{"compound": "Ho-211 (CuHo2BaO5)", "method": "DFT-r2SCAN", "max. phonon frequency [1/cm]": 614, "ω_LO,max at Γ [1/cm]": 614, "arithmetic mean of the phonon frequencies [1/cm]": 281, "Debye temperature θ_D from the average phonon frequency [K]": 540, "largest phonon band gap [1/cm]": 0, "E_ZPE [meV atom⁻¹]": 52.3}
{"compound": "NiBa3O4", "space_group": "R-3", "method": "r2SCAN+U", "max. phonon frequency [1/cm]": 605, "ω_LO,max at Γ [1/cm]": 605, "arithmetic mean of the phonon frequencies [1/cm]": 212, "Debye temperature θ_D from the average phonon frequency [K]": 407, "largest phonon band gap [1/cm]": 174, "E_ZPE [meV atom⁻¹]": 39.4}
{"compound": "RhBa2O3F", "space_group": "P4/nmm", "method": "DFT-r2SCAN", "remark": "may be too low, without LO-TO splitting", "max. phonon frequency [1/cm]": 610}
{"compound": "HfBeSi", "space_group": "P63/mmc", "method": "DFT-r2SCAN", "max. phonon frequency [1/cm]": 726, "arithmetic mean of the phonon frequencies [1/cm]": 348, "Debye temperature θ_D from the average phonon frequency [K]": 667, "largest phonon band gap [1/cm]": 235, "E_ZPE [meV atom⁻¹]": 64.7, "specific heat at constant volume at 298 K [J/g·K]": 0.268}
{"compound": "ScBiK2Te4", "space_group": "P2/m", "method": "r2SCAN+rVV10", "max. phonon frequency [1/cm]": 223, "ω_LO,max at Γ [1/cm]": 222, "arithmetic mean of the phonon frequencies [1/cm]": 104, "Debye temperature θ_D from the average phonon frequency [K]": 199, "largest phonon band gap [1/cm]": 0, "E_ZPE [meV atom⁻¹]": 19.3}
{"compound": "Sr6CdZrB6O18", "space_group": "R-3", "method": "DFT-r2SCAN", "max. phonon frequency [1/cm]": 1373, "ω_LO,max at Γ [1/cm]": 1373, "arithmetic mean of the phonon frequencies [1/cm]": 462, "Debye temperature θ_D from the average phonon frequency [K]": 887, "largest phonon band gap [1/cm]": 199, "E_ZPE [meV atom⁻¹]": 86.0}
{"compound": "Bi6Sr4O19", "space_group": "I23", "method": "DFT-r2SCAN", "max. phonon frequency [1/cm]": 668, "arithmetic mean of the phonon frequencies [1/cm]": 306, "Debye temperature θ_D from the average phonon frequency [K]": 586, "largest phonon band gap [1/cm]": 26, "E_ZPE [meV atom⁻¹]": 56.8, "specific heat at constant volume at 298 K [J/g·K]": 0.306}
{"compound": "Bi2CaO5", "space_group": "Cmcm", "method": "DFT-r2SCAN", "remark": "has imaginary modes; may be too low, without LO-TO splitting", "max. phonon frequency [1/cm]": 573}